DFT results

When O1 Si1 Tm1 (#186) is calculated with r2SCAN, the density is 7.18 g/cm³ and the energy above competing phases is 35 meV/atom. When the (101̄3) face of N2 Ti1 W1 (#194) is calculated with PBEsol, the work function is 3.51 eV. We ran r²SCAN+rVV10 on Ag1 Au1 In2 Se2 Te2 (#5) and found that its magnetic moment is 0.00 μB/atom. When Ag2 Bi1 Ga1 O12 Te2 Zn2 (#142) is calculated with r2SCAN, the density is 6.95 g/cm³, the energy above competing phases is 50 meV/atom and the cohesive energy is 3.84 eV/atom. When Nb2SiTe2 (I4/mmm) is calculated with vdW-DF-cx, the formation energy is -0.28 eV/atom. When Be2 N3 V1 (#36) is calculated with r2SCAN, the shear modulus is 109 GPa and the Young's modulus is 276 GPa. We ran r²SCAN+rVV10 on Bi2 O7 Se2 (#138) and found that its shear modulus is 31 GPa and its Young's modulus is 83 GPa. We ran Boltzmann transport with scattering in proportion to the density of states (r²SCAN's bands fitted to HSE06's, without spin-orbit coupling) on Bi1 Rh1 Te1 (#198) (temperature: 600, bands: hse06, doping: 19) and found that its Seebeck coefficient with 10¹⁹ electrons per cm³ at 600 K, with scattering in proportion to the density of states is -94 μV/K and its Seebeck coefficient with 10¹⁹ holes per cm³ at 600 K, with scattering in proportion to the density of states is 311 μV/K. We ran r2SCAN on O4 Pd3 Sr1 (#223) and found that its density is 7.83 g/cm³, its energy above competing phases is -87 meV/atom, its cohesive energy is 4.48 eV/atom and its states at Fermi level is 0.14 per eV per atom. When Mg1 Re4 Sc5 (#123) is calculated with PBEsol, the magnetic moment is 0.00 μB/atom. When In3 Ti1 (#139) is calculated with r2SCAN, the shear modulus is 47 GPa and the Young's modulus is 118 GPa. We ran r²SCAN+U on γ′-V2O5 (Pnma) and found that its bulk modulus is 30 GPa. In the lab, V2O5 (Pmmn) shows a bulk modulus of 50 GPa.